[AM05] Sc6Bi2SbS3 (C2/m): density of states within about 0.4 eV of the Fermi level = 0.548 states/eV per atom, energy of mixing from Sc2BiS and Sc2SbS in the R-3m structure = 3.058 meV/atom
[GGA-PBEsol] Rb2ThPbS4 (P2/m): bulk modulus = 40 GPa
[vdW-DF3-opt2] Mg3AgZn2 (P4/mmm): density of states within about 0.2 eV of the Fermi level = 0.292 states/eV per atom
[GGA-PBEsol] BeHgMg₂Te₄ (P-42m): formation energy = -0.50 eV per atom